At the DFT-r2SCAN level, the titanium tantalum carbide Ti₃Ta₂C₄ [C2/m, #12] shows an E_form of -0.9 eV atom⁻¹. At the DFT-r2SCAN level, La5ThTaO12 [P1] (no spin) shows an E_form of -3.7 eV atom⁻¹. At the DFT-r2SCAN level, Hf₄C₃P [R3̄m, #166] shows an E_form of -1.2 eV atom⁻¹. According to DFT-r2SCAN, Rb2MoO4 [C2/m] has an E_form of -2.3 eV atom⁻¹. Measurements on it find a formation enthalpy of -1493.7 kJ/mol. According to DFT-r2SCAN, ScB₃O₆ [C2, #5] has an E_form of -2.9 eV atom⁻¹. According to DFT-HSE06, the lanthanum zinc palladium oxide La₂ZnPdO₆ [R3̄, #148] has an E_form of -2.2 eV atom⁻¹. At the DFT-r2SCAN level, intermetallic Tm₅Ni₂Bi [I4/mcm, #140] shows an E_form of -0.5 eV atom⁻¹. At the DFT-r2SCAN level, the cesium lutetium copper selenide CsLu₂CuSe₄ [Cmcm, #63] shows an E_form of -1.7 eV atom⁻¹. At the r²SCAN+rVV10 level, K₂TiTeO₆ [P3̄1c, #163] shows an E_form of -2.2 eV atom⁻¹. At the DFT-r2SCAN level, A15 Nb₃Ir shows an E_form of -0.5 eV atom⁻¹. At the r²SCAN+rVV10 level, the copper niobium telluride CuNbTe₂ [Pm, #6] (no spin) shows an E_form of -0.3 eV atom⁻¹. At the r²SCAN+U level, PbCo15(CO3)16 [R-3] shows an E_form of -1.5 eV atom⁻¹.